At the transition-state theory on r²SCAN+rVV10 level, the reaction SiH3* → SiH2* + H* (further dissociation; following SiH4 → SiH3* + H*; the grafted Si is bonded to three Cu of the surface) on clean Cu(111) (0.88 nm² supercell) (remark: not checked against measurements) shows a base-10 logarithm of the barrier-crossing rate constant in s⁻¹ at 100 °C of 9.5, a base-10 logarithm of the barrier-crossing rate constant in s⁻¹ at 200 °C of 10.2, a base-10 logarithm of the barrier-crossing rate constant in s⁻¹ at 300 °C of 10.6 and a base-10 logarithm of the barrier-crossing rate constant in s⁻¹ at 400 °C of 10.9.
According to r²SCAN on r²SCAN+rVV10 geometries, a C atom (bonded to 3 H and C) of intact adsorbed EtCOOH on pristine p(2×2)-reconstructed Ge(100) with buckled dimers (adsorbed at a surface density of 0.78 × 10¹⁴ per cm²) has a ground-state partial charge on C from Bader analysis of 0.02 e, a QTAIM charge of C in the presence of the core hole, including the hole's charge of -1.11 e and an adsorbate's uptake of Bader electrons in response to core ionisation (overstates the charge transfer) of 0.15.
According to DD-PBE0 on HSE06 geometries, a Ca dopant on a Ga site (Ca$_{\mathrm{Ga}}$) in wurtzite GaN (P6$_{3}$mc, no. 186) (charge +1, spin 1, about Cs symmetry, nucleus: Ca with 4 N at 2.19 to 2.26 Å, part of the defect, 2.26 Å from the atom with the most spin) (remark: the isotropic part lacks core polarization) has an a$_{iso}$ for calcium-43 of -8.07 MHz and an anisotropic ⁴³Ca hyperfine constant b (A∥ = a + 2b) of 2.93 MHz.
According to rev-vdW-DF2, the band of the bend of CH bonded to two C and Hf (mixed with the C-C stretch of CH bonded to two C and Hf; the highest in wavenumber of 6 such; 4 modes per cell) at the reacting site after the step O-H* + HfCp2Cl2 → O-Hf(C5H5)2Cl* + HCl on hydroxylated m-HfO$_{2}$(-111) surface (OH coverage: 2.3 nm⁻² terminal, 2.3 nm⁻² bridging) (1.3 nm² surface cell) (remark: not checked against measurements; the product may have lower forms) has an out-of-plane IR intensity per cell of 2.2 km/mol.
At the DFT-HSE06 level, a Cr dopant on a Ga site (Cr$_{\mathrm{Ga}}$) in CuAu-I ordered In$_{0.5}$Ga$_{0.5}$As (P-4m2, no. 115) (spin magnetic moments of 3 and 4 μB in charge states 0 and -1, respectively) shows a (0/-) defect level above the top of the valence band of 0.39 eV and a (0/-) defect level below the bottom of the conduction band of 0.24 eV.
At the PBE0-D3(BJ)/SMD//B3LYP-D4 level, the aqueous cleavage of the Si-Si bond of Si(SiH3)2F-SiH3 (a cluster model of silicon) by OH⁻ with N(CH3)4⁺ (3 further explicit waters, etchant at 1 mol/L, its parts already together, associative path) (remark: this method missed its lab check; in ωB97M-V/SMD it lies below a neighboring minimum, so is no barrier from that side; a structure keeps a stray imaginary mode) shows a first transition-state free energy with respect to infinitely separated reactants (silicon–oxygen bond formation and hydrogen transfer, 25 °C) of 17.8 kJ mol⁻¹.
According to rev-vdW-DF2, the reaction RhCl(CO)2* + H* → Rh(CO)2* + HCl* on Rh(211) precovered with 11.2 H per nm² (1.07 nm² cell) (remark: this method missed its lab check on clean surfaces' barriers; the barrier may be too low, as DFT didn't follow the whole path; DFT didn't follow the whole path) has an activation energy E$_{a}$ (reference: reactants adsorbed separately) of 1.36 eV.
At the RPBE level, Ag at the Ir/TiN coincidence phase boundary with (111) planes facing each other and Ti-terminated TiN (areal solute density 1/1.02 nm⁻², commensurate 16:13 surface cells, θ = 13.9°, ε(TiN) = 0.8%, 0.8%) (remark: the same calculation in r2SCAN missed its lab check; an idealized interface, with no sites tried inside the TiN; the conductor would break within itself first) shows a change in Griffith work of interfacial separation per solute atom (Rice-Wang, negative if embrittling), solute on the TiN fracture surface of -1.66 eV.
According to r²SCAN molecular dynamics, one impact of a neutral 4 eV Xe atom on clean Pt(111) (at peak projectile force in an impact at 45° to the surface normal on a slab at 0 K, incoming line at perpendicular distances of 0.89 and 1.11 Å from two uppermost Pt atoms) (remark: one trajectory, not a mean) has a projectile force F$_{proj}$ of 8.2 eV/Å, an internuclear distance between the projectile and the closest Pt atom of 2.25 angstrom, a projectile depth d below the host's uppermost atom (d < 0 above it) of -2.06 angstrom and a projectile KE of 1.64 eV.
At the HSE06//r²SCAN+rVV10 level, a single Mg adatom on monolayer 1T-PtSe2 (remark: the same calculation in r2SCAN+rVV10 missed its lab check on barriers) shows an adatom migration barrier for hopping in the most favorable direction of 0.218 eV.
At the r²SCAN+rVV10//rev-vdW-DF2 level, the reaction HfCpCl* → HfCl* + (Cp)* on Hf/N-terminated HfN(100) (remark: this method puts whole depositions too far uphill) shows an energy change of the surface reaction, each species adsorbed on its own of 1.20 eV.
According to DFT-r2SCAN, Ti-site Re in amorphous Ti$_{35}$Al$_{15}$N$_{50}$ (averaged over sites) (remark: not checked against measurements; a learned potential made the glass; some hops don't start from their lowest state; sites were chosen for an easy hop of the host's atom) has a jump barrier into an adjacent titanium vacancy of 0.66 eV.
According to HSE06 + one-dimensional multiphonon theory, an Ir dopant on a Ga site (Ir$_{\mathrm{Ga}}$) in zincblende GaP (F-43m, no. 216) (spin magnetic moments of 0 and 1 μB in charge states +2 and +1, respectively) (remark: such values missed their lab check badly, and real capture can be far faster) has a direct MPE hole capture cross section at 300 K (initial charge +1) of 1.2e-15 cm², a direct MPE hole capture cross section at 150 K (initial charge +1) of 6.3e-16 cm², a direct MPE hole capture cross section at 450 K (initial charge +1) of 1.4e-15 cm², a C$_{p}$ (300 K, direct multiphonon capture, defect charge q = +1 before capture) of 1.7e-08 cm³/s and a thermal activation energy of σ$_{p}$ near 300 K, hole capture by the defect in charge state +1 of 0.02 eV.
At the RPBE//rev-vdW-DF2 level, an adlayer of CH on Ir(100) (1.19 nm² cell) shows a mean formation energy per adsorbate at 0.8 per nm², against CH$_{4}$(g) and H$_{2}$(g) of 0.57 eV, a mean formation energy per adsorbate at 3.4 per nm², against CH$_{4}$(g) and H$_{2}$(g) of 0.57 eV, a mean formation energy per adsorbate at 5.0 per nm², against CH$_{4}$(g) and H$_{2}$(g) of 0.64 eV, a mean formation energy per adsorbate at 6.7 per nm², against CH$_{4}$(g) and H$_{2}$(g) of 0.69 eV, a mean formation energy per adsorbate at 7.6 per nm², against CH$_{4}$(g) and H$_{2}$(g) of 0.83 eV and a mean formation energy per adsorbate at 8.4 per nm², against CH$_{4}$(g) and H$_{2}$(g) of 0.95 eV.
At the r²SCAN+rVV10 level, tetragonal (P42/nmc) HfO2 with Ho on 18.8% of the cation sites and compensating vacancies on 4.69% of the O sites (stress-free, one quasi-random Hf26Ho6O61 cell) (remark: the tetragonal cell is distorted, and is tetragonal only on average; nearer to cubic than to tetragonal) shows a crystal volume per cation-sublattice site of 33.55 Å3.
At the RPBE + harmonic transition-state theory on rescaled rev-vdW-DF2 geometries and vibrations level, inward migration of fluorine at the Co/Si-terminated (110) surface of CoSi$_{2}$ (from the most stable adsorbed state of F to its most stable absorbed state at depth ≤ 2.15 Å, at 1.2 atoms/nm²) (remark: not checked against measurements) shows a log₁₀[k(200 °C)/s⁻¹] of -35.0, a log₁₀[k(300 °C)/s⁻¹] of -26.8 and a log₁₀[k(400 °C)/s⁻¹] of -21.0.
At the DFT-PBEsol level, LaLuO$_{3}$ perovskite ((110)-oriented film under 0% biaxial strain, space group P-1, pseudocubic setting with a ≤ b) (remark: not checked against measurements) shows an a-axis lattice constant of 4.135 angstrom, a b-axis lattice constant of 4.140 angstrom, a length of lattice vector c of 4.138 angstrom, a V/f.u. of 70.82 Å3, a mean octahedron–anion–octahedron bond angle of 142.4 degrees and a max. cell-angle deviation from 90° of 0.9 degrees.
At the DFT-r2SCAN level, 3C-SiC (F-43m) with Ti on 1.56% of the Si sites (7.6×10²⁰ cm⁻³) (periodic array of neutral dopants, at the undoped r2SCAN lattice, no spin-orbit coupling) (remark: not checked against measurements) shows a centroid of the Ti d resonance in the conduction band with respect to the VBM of 3.09 eV, an offset from the valence band maximum to the low-energy edge of the titanium d resonance in the conduction band of 2.55 eV, an E$_{max}$(Ti d level in CB) − E$_{v}$ of 4.30 eV, a filling factor of the Ti d level inside the conduction band (CB) of 0.0 % and a Ti character of the Ti d level in the conduction band of 53 %.
At the DD-r²SCAN + one-dimensional multiphonon theory with HSE06 coupling level, a Hf dopant on an Al site (Hf$_{\mathrm{Al}}$) in wurtzite AlN (P6$_{3}$mc, no. 186) (spin magnetic moments of 0 and 1 μB in charge states +1 and 0, respectively) (remark: from an extrapolated curve; such values missed their lab check badly, and real capture can be far faster) shows a direct multiphonon-emission cross section for conduction-band electron capture at 300 K, q = +1 of 2.6e-14 cm².
At the DFT-HSE06 level, near-interface oxygen vacancy in a-La$_{2}$O$_{3}$/a-HfO$_{2}$ (within a-La$_{2}$O$_{3}$, 4.5 Å beyond interface 2, first shell of 4 La) (remark: one site in one model; not converged with the cell's size; a lower structure may be missing; this method missed its lab check) shows a thermodynamic charge-state transition energy (+2/+1) measured from the valence band top of amorphous La$_{2}$O$_{3}$ of 3.18 eV, an energy from the +2/+1 transition level up to the amorphous La$_{2}$O$_{3}$ CBM of 1.54 eV, a thermodynamic charge-state transition energy (+2/+1) measured from the valence band top of amorphous HfO$_{2}$ of 3.90 eV and an energy from the +2/+1 transition level up to the amorphous HfO$_{2}$ CBM of 1.66 eV.
At the DD-PBE0 on HSE06 geometries level, the Sr-H pair (Sr$_{\mathrm{Hf}}$–H$_{\mathrm{i}}$) in ordered Hf$_{0.5}$Zr$_{0.5}$O$_{2}$ (Pc, no. 7) (polar orthorhombic phase, Hf and Zr in alternate (001) planes, charge 0, spin 1/2, about C1 symmetry, nucleus: Zr with 7 O at 2.02 to 2.29 Å, 4.02 Å from the atom with the most spin) (remark: this charge is never the stable one; the isotropic part lacks core polarization) shows a b(⁹¹Zr) (axial hf coupling, A∥ = a + 2b) of -5.30 MHz.
At the HSE06 on r²SCAN geometries level, an O atom (bonded to 3 Ga; 3.31 Å from the defect) at an O vacancy with one H 4.1 Å away (charge +1; as H on metal; the missing O was bonded to 3 Ga; the metals nearest to the vacant site are Ga at 2.2 Å, Ga at 2.6 Å, Ga at 2.9 Å, Ga at 3.1 Å and Ga at 3.1 Å) in amorphous ternary oxide containing indium and gallium in a mole ratio of 1 to 5 (remark: such values missed their lab check; a learned potential made the glass) shows an oxygen-17 quadrupolar coupling C_Q of 5.38 MHz.
At the r²SCAN-D4/SMD//B3LYP-D4 level, the breaking of the Si-N bond in a cluster model of SiCN, Si(CH$_{3}$)$_{3}$-NHSiH$_{3}$, by H$_{3}$PO$_{4}$ with H$_{3}$O⁺ participation in the aqueous phase (explicit solvation by 3 extra waters, 1 molar etchant in preassociated form, direct channel, not via an adduct) (remark: this method missed its lab check; the change with temperature is unreliable; ωB97M-V's Si-N barriers are far below those from measured etch rates) shows a log10 of the Eyring rate constant per bond (s⁻¹) at 80 °C and 1 M preassociated etchant of 7.6 and a log10 of the Eyring rate constant per bond (s⁻¹) at 160 °C and 1 M preassociated etchant of 6.8.
At the rev-vdW-DF2 level, Si$_{3}$H$_{8}$ adsorbed on a silicon-terminated NbSi$_{2}$(10-12) slab precovered with 16.3 fluorine atoms per nm² (supercell area of 1.53 nm²) (remark: this method missed its lab check on clean surfaces; the surface itself rearranges; the layer rearranges into a lower form than its reference; it may split as it lands; an adsorbed state may be short-lived; the layer has a lower arrangement that the search missed; may include a further rebuilding of the surface; it binds differently on the clean surface) shows an adsorption energy relative to that on the clean surface (positive = destabilized) of 1.07 eV.